Computed values

Compound; Space group; Functional; Electrons per atom (filled shells, Co 3d); Band centre from the Fermi level (filled shells, Co 3d) [eV]; Electrons per atom (filled shells, Ga 4s); Band centre from the Fermi level (filled shells, Ga 4s) [eV]; Electrons per atom (filled shells, Ga 4p); Band centre from the Fermi level (filled shells, Ga 4p) [eV]
SrCo6Ga12; R-3m; DFT-r2SCAN; 8.0; -1.62; 1.1; -6.44; 2.2; -3.72